Simulation summary

Within transition-state theory on ωB97M-V//r2SCAN+rVV10, the reaction O-H* + Ru(tmm)(CO)3 → O-Ru(CO)3(tmm·H)* (Ru(tmm)(CO)3 = tricarbonyl(trimethylenemethane)ruthenium) at a full inhibitor layer of butylphosphonic acid (bound by BuPO3H2 + OH* → PC4H10O3* + H2O; 3.3 per nm²), less one molecule per cell, on amorphous HfO₂ with 6.7×10¹⁴ OH/cm² (at a gas pressure of 10 Pa, in a 1.19 nm² simulation cell) (remark: not checked against measurements; from a constrained structure, not a true saddle; one patch of a glass that a learned potential made; the true top may be higher; with estimated vibrations) is found to have an activation energy for reaction out of the adsorbed state from the Arrhenius equation at 250 °C of 1.32 eV, a log10(k/s⁻¹) from the adsorbed state at 250 °C of -0.8 and a log10 of the gross forward rate per site in s⁻¹ at 250 °C, not corrected for the reverse reaction of -6.8.
The reaction O-H* + Ru(dmpd)2 → O-Ru(dmpd)* + Hdmpd (Ru(dmpd)2 = bis(2,4-dimethylpentadienyl)ruthenium) at a full inhibitor layer of (dimethylamino)trimethylsilane (bound by SiMe3(NMe2) + H* → SiC3H9* + C2H7N; 2.8 per nm²), less one molecule per cell, on amorphous SiO2 with 4.1 OH per nm² (1.45 nm² cell, gas at 10 Pa) was studied in transition-state theory on r2SCAN+rVV10 (remark: not checked against measurements; one patch of a glass that a learned potential made; the slab has a lower form; with estimated vibrations), where its activation energy for reaction out of the adsorbed state from the Arrhenius equation at 250 °C equals 1.34 eV, its log10 of the prefactor of the reaction from the adsorbed state in s⁻¹ at 250 °C equals 13.9, its log10(k/s⁻¹) from the adsorbed state at 250 °C equals 0.9, its log10(k_rev/s⁻¹) at 250 °C equals 8.8 and its log10 of the reactive uptake coefficient at 250 °C equals -11.9.